Calculated properties

Q: What does DFT-r2SCAN give for an O atom (of a hydroxyl; neighbours In at 2.18 Å (which has 5 O), In at 2.30 Å (5 O), In at 2.35 Å (6 O); H at 0.977 Å; 0.98 Å from the defect) at interstitial H (charge +1; as a hydroxyl; nearest metals In at 2.6 Å, In at 2.6 Å, In at 2.7 Å, Ga at 2.8 Å and Ga at 2.8 Å) in amorphous InGaZnO$_4$ with a low mass density of 5.53 g cm⁻³ (remark: not checked against measurements; a learned potential made the glass; includes a lasting rearrangement of the glass; without the cell's charged background, about 0.2 eV higher per unit of positive charge; with the core hole its sign may differ)?
A: The O 1s binding energy shift without final-state effects, relative to the O average in the defect-free film is 0.94 eV and the initial-state O 1s core-level shift (CLS) from the same atom's binding energy in the pristine structure is 0.98 eV.